1. CeU2O6 in P-3m1: r²SCAN+U net moment 0.4 μB/atom
2. CuInHfS3 in P21/m: r²SCAN+SOC valence spin splitting 0.00 meV, valence spin splitting coefficient α 0.00 eV Å, conduction spin splitting 0.00 meV, conduction spin splitting coefficient α 0.00 eV Å
3. MnRh2IrO8 in Cmmm: r²SCAN+U wavelength (dip in reflectance) 530 nm, reflectance (dip in reflectance) 27 %
4. dicalcium uranate in P2_1/c: DFT-r2SCAN electrons per atom (filled shells, U 6d) 1.7, band centre from the valence band top (filled shells, U 6d) -3.13 eV, electrons per atom (filled shells, U 5f) 2.5, band centre from the valence band top (filled shells, U 5f) -1.70 eV, electrons per atom (filled shells, O 2p) 4.8, band centre from the valence band top (filled shells, O 2p) -1.91 eV
5. CaLa4N4 in I4/m: DFT-r2SCAN electrons per atom (filled shells, La 5d) 1.6, band centre from the Fermi level (filled shells, La 5d) -2.59 eV, electrons per atom (filled shells, La 4f) 0.2, band centre from the Fermi level (filled shells, La 4f) -2.43 eV, electrons per atom (filled shells, N 2p) 4.1, band centre from the Fermi level (filled shells, N 2p) -2.68 eV
6. La5Ru in C2/m: DFT-r2SCAN bulk modulus 24 GPa
7. CsK2GaSb2 in Ibam: r²SCAN+rVV10 field gradient Vzz (Sb) -22.9 ×10²¹ V/m², field gradient's asymmetry (Sb) 0.64, quadrupole coupling size (Sb) 300 MHz, highest NQR line (Sb) 84.3 MHz
8. C11H14N2O5 in P2_1: r²SCAN+rVV10 elastic constant (C46) -0.2 GPa
9. BaAcBiO4 in Imma: DFT-r2SCAN computed least direct gap with spin-orbit coupling 2.39 eV
10. PbCo2(HPO4)(PO4)(OH)·H2O in P21/m: r²SCAN+U nearest neighbours (H–O) 0.96 Å, nearest neighbours (P–O) 1.53 Å, nearest neighbours (Co–O) 2.00 Å, nearest neighbours (Pb–O) 2.39 Å
11. Tl4Sb2O5 in Cm: DFT-r2SCAN nearest neighbours (Sb–O) 1.94 Å, nearest neighbours (Tl–O) 2.36 Å
12. iron platinum in I4_1/amd: DFT-r2SCAN wavelength (dip in reflectance) 500 nm, reflectance (dip in reflectance) 54 %